Within HSE06, In1 O1 P1 Zn1 [Pmc2<sub>1</sub>] (ε_[100] = -1.5%, uniaxial) (remark: doubtful) is found to have a calculated band gap of 0.33 eV.

Within DSH+SOC, scheelite LuNbO<sub>4</sub> is found to have a calculated band gap of 6.68 eV.